Calculated properties

compound, symmetry, case, theory, remark, result
Ir(111) surface with a (2×2) overlayer of O in fcc hollows at 0.25 ML coverage, -, "band of the antisymmetric Ru-C stretch of CH bonded to two C and Ru (mixed with the skeletal bend at Ru bonded to 10 C; skeletal bend at C bonded to three C and Ru; the higher in wavenumber of 2 such; one mode per cell) at the reacting site after the step Ru(EtCp)2 → C14H17Ru* + H* (Ru(EtCp)2 dissociates at a C-H bond of an ethyl's CH3), simulation cell of 1.0 nm²", r2SCAN+rVV10, such values missed their lab check in r2SCAN+rVV10; the product may have lower forms, "harmonic frequency ω 448 cm-1; harmonic freq. (deuterated, H → D) 422 cm-1"
α-Al2O3, R-3c, "Zr-Ca pair (Zr_Al–Ca_Al), charge +1, spin 1/2, about C1 symmetry, nucleus: Al with 6 O at 1.85 to 1.98 Å, 1.87 Å from the atom with the most spin", PBEsol on HSE06 geometries, -, net unpaired spin inside the atomic Voronoi polyhedron -0.003 electrons
alpha-quartz SiO2, P3221, "F on O's site next to Ge on Si's site, in its lowest form at each charge", HSE, not checked against measurements, "trace of the relaxation volume tensor for q = +1, EF at the VBM -2.1 Å3; Ω_rel for q = +1 with EF at the conduction-band minimum 14.7 Å3; biaxial strain coefficient of the formation energy ((001) plane, tensile strain positive) in charge state +1, Fermi energy at the valence-band maximum 12 meV/%; strain sensitivity of the defect formation energy under [100] uniaxial tensile stress, signed minimum over orientations (q = +1, Fermi level at VBM) -2 meV/%; max. dE_f/dε over orientations (uniaxial stress ∥ [100], tensile ε > 0, q = +1, EF = E_VBM) 14 meV/%"
a-In–Ga–Zn–O with cation ratio In:Ga:Zn = 5:1:6, -, "In atom (bonded to 5 O; 3.86 Å from the defect) at an O vacancy (charge +2; the missing O was bonded to 3 In and 1 Ga; nearest metals In at 2.4 Å, In at 2.5 Å, Ga at 2.6 Å, In at 2.8 Å and Zn at 3.4 Å)", HSE06 on r2SCAN geometries, "such values missed their lab check, which had only other elements; a learned potential made the glass; the sign means little, as η is near 1", ¹¹⁵In NMR quadrupolar coupling parameter C_Q -261 MHz
an O vacancy with added F near the interface of amorphous Al2O3 on amorphous SiO2, -, 2.1 Å into the amorphous Al2O3 from interface 1, TASK, one site in one model; shallow levels aren't counted; includes a wider rearrangement of the stack, equilibrium trap charge state with EF at Ev of a-Al2O3 1 e; stable charge q with the Fermi energy at the amorphous Al2O3 conduction-band edge -1 e
monoclinic ZrO2, P21/c, "Sc on Zr's site next to a vacancy of O, charge +2, spin 1/2, on the O site with 3 Zr at a mean 2.09 Å, about C1 symmetry, nucleus: Zr with 7 O at 2.05 to 2.36 Å, 2.36 Å from the atom with the most spin", PBEsol on HSE06 geometries, the isotropic part is numerically unsure by about 3 MHz; the isotropic part lacks core polarization, isotropic hyperfine parameter a for zirconium-91 6.54 MHz
zinc-blende GaP, F-43m, "La on Ga's site, neutral", HSE06 (partly with r2SCAN force constants) + T-matrix, "not checked against measurements; from a small supercell, whose images affect the defect strongly", "lowest frequency of resonant phonon scattering, identified from phase shifts, sharp or broad 1.2 THz"
hexagonal NbN, P-6m2, Pd at the N position (Pd_N), RPBE on r2SCAN geometries, not checked against measurements, dissolution energy of Pd with bulk Pd and N2 as reference states 8.34 eV
cubic MgO, Fm-3m, "Sc-B pair (Sc_Mg–B_Mg), lowest-energy configuration for each charge state", DD-r2SCAN, not checked against measurements, "charge-state transition level (+/0) referenced to the VBM 7.22 eV; dε(+1/0)/dP, referenced to the VBM 31 meV/GPa; ∂(E_CBM − ε(+1/0))/∂P 34 meV/GPa"
the first intermediate in the aqueous cleavage of the Si-N bond of Si(OH)3-NHSiH3 (a cluster model of silicon nitride) by OH⁻, -, "6 further explicit waters, etchant at 1 mol/L, associative path; at this point: adduct", B3LYP-D4/C-PCM, -, r(Si–N_leaving) 1.747 Å
bare ruthenium (0001) substrate, -, "band of the twist of CH2 bonded to C and three Ru (mixed with the rock of CH3 bonded to C; 2 modes per cell) at the reacting site after the step ZnEt* → Zn* + Et* (earlier: ZnEt2 dissociates at its bond to Et), simulation cell of 1.0 nm²", r2SCAN+rVV10, the product may have lower forms, contrib. of named motion to band 76 %
gaseous Ge(OMe)4, -, name: tetramethoxygermane, G0W0@ωB97X-D3(BJ)//ωB97X-D3(BJ), -, "binding energy of the occupied level numbered 1 from the HOMO, degenerate sets counted once 10.9 eV; binding energy of the occupied level numbered 2 from the HOMO, degenerate sets counted once 11.6 eV; binding energy of the occupied level numbered 3 from the HOMO, degenerate sets counted once 12.1 eV; binding energy of the occupied level numbered 4 from the HOMO, degenerate sets counted once 12.7 eV; binding energy of the occupied level numbered 5 from the HOMO, degenerate sets counted once 15.0 eV; binding energy of the occupied level numbered 6 from the HOMO, degenerate sets counted once 15.0 eV"